Calculated properties

* wurtzite GaN in P63mc, Zn on Ga's site next to interstitial Be, charge +1: r²SCAN (remark: such values missed their lab check, which had only other elements) initial-state Ga 2p binding-energy shift from the perfect crystal (mean over 2 atoms 2.8 Å from the defect's centre) 0.86 eV, initial-state Ga 2p binding-energy shift from the perfect crystal (mean over 2 atoms 2.9 Å from the defect's centre) 0.56 eV, initial-state Ga 2p binding-energy shift from the perfect crystal (one atom 3.2 Å from the defect's centre) 0.61 eV, initial-state Ga 2p binding-energy shift from the perfect crystal (one atom 3.8 Å from the defect's centre) 0.61 eV, initial-state Ga 2p binding-energy shift from the perfect crystal (mean over 3 atoms 3.9 Å from the defect's centre) 0.14 eV, initial-state Ga 2p binding-energy shift from the perfect crystal (one atom 4.8 Å from the defect's centre) 0.75 eV
* ZB GaAs, gallium-site magnesium complexed with a gallium vacancy defect (MgGa–VGa), defect charge of -2: r²SCAN (remark: such values missed their lab check, which had only other elements; one k-point can split like atoms by about 0.3 eV) initial-state Ga 2p binding-energy shift from the perfect crystal (mean over 2 atoms 3.4 Å from the defect's centre) -0.45 eV, initial-state Ga 2p binding-energy shift from the perfect crystal (mean over 2 atoms 3.5 Å from the defect's centre) -0.75 eV, initial-state Ga 2p binding-energy shift from the perfect crystal (mean over 2 atoms 4.3 Å from the defect's centre) -0.65 eV, initial-state Ga 2p binding-energy shift from the perfect crystal (one atom 5.1 Å from the defect's centre) -0.64 eV, initial-state Ga 2p binding-energy shift from the perfect crystal (one atom 5.5 Å from the defect's centre) 0.12 eV
* 3C-GaP, gallium-site cadmium complexed with a phosphorus vacancy defect (CdGa–VP), defect charge of -2: r²SCAN (remark: such values missed their lab check, which had only other elements; one k-point can split like atoms by about 0.3 eV) initial-state Ga 2p binding-energy shift from the perfect crystal (one atom 2.3 Å from the defect's centre) -0.90 eV, initial-state Ga 2p binding-energy shift from the perfect crystal (mean over 2 atoms 2.5 Å from the defect's centre) -0.09 eV, initial-state P 2p binding-energy shift from the perfect crystal (one atom 3.1 Å from the defect's centre) -0.87 eV, initial-state P 2p binding-energy shift from the perfect crystal (mean over 2 atoms 3.2 Å from the defect's centre) -0.97 eV, initial-state P 2p binding-energy shift from the perfect crystal (mean over 2 atoms 3.7 Å from the defect's centre) -0.43 eV, initial-state P 2p binding-energy shift from the perfect crystal (mean over 2 atoms 3.9 Å from the defect's centre) -0.76 eV
* monoclinic Ga2O3, gallium-site beryllium complexed with gallium-site germanium (BeGa–GeGa), charge state 0, at the Ga site coordinated by 4 O at 1.84–1.87 Å: r²SCAN (remark: such values missed their lab check, which had only other elements) initial-state Ga 2p binding-energy shift from the perfect crystal (one atom 2.9 Å from the defect's centre) 0.05 eV, initial-state Ga 2p binding-energy shift from the perfect crystal (one atom 3.5 Å from the defect's centre) -0.12 eV, initial-state Ga 2p binding-energy shift from the perfect crystal (mean over 2 atoms 4.1 Å from the defect's centre) -0.09 eV, initial-state Ga 2p binding-energy shift from the perfect crystal (one atom 4.4 Å from the defect's centre) -0.17 eV, initial-state Ga 2p binding-energy shift from the perfect crystal (one atom 4.6 Å from the defect's centre) 0.26 eV